First-principles data

According to r2SCAN+rVV10//rev-vdW-DF2, CH<sub>3</sub> coadsorbed with EtCp on Rh(211) (EtCp preadsorbed at 1.7 nm⁻²) (1.78 nm² surface supercell) (remark: the same calculation in rev-vdW-DF2 missed its lab check on clean surfaces; the slab's lower magnetic state isn't used) has an E<sub>ad</sub> (negative = bound) of -2.37 eV. At the optB88-vdW//rev-vdW-DF2 level, CO* on CsCl-structured RuSi(110), Ru/Si-terminated, precovered with 14.4 Si nm⁻² (0.97 nm² surface supercell) (remark: the same calculation in rev-vdW-DF2 missed its lab check on clean surfaces; an adsorbed state may be short-lived) shows an E<sub>ad</sub> (negative = bound) of -0.62 eV and an adsorption energy penalty vs. the clean surface (positive = weaker binding) of 1.10 eV. According to r2SCAN+rVV10//rev-vdW-DF2, Al(CH<sub>3</sub>)<sub>3</sub> on Cl-precovered Mo(110) (5.3 Cl/nm²) (1.12 nm² surface supercell) (remark: the same calculation in rev-vdW-DF2 missed its lab check on clean surfaces; an adsorbed state may be short-lived) has an E<sub>ad</sub> (negative = bound) of -1.50 eV and an adsorption energy penalty vs. the clean surface (positive = weaker binding) of 0.67 eV. According to HSE06-D3//r2SCAN+rVV10, SiMe2(NMe2)2 adsorbed on chlorinated monoclinic HfO2(-111), with 2.3 terminal Cl and 6.9 bridging Cl per nm² (coverage 0.76 per nm², intact) (remark: not checked against measurements) has an energy of adsorption, negative when adsorption is favorable of -0.65 eV.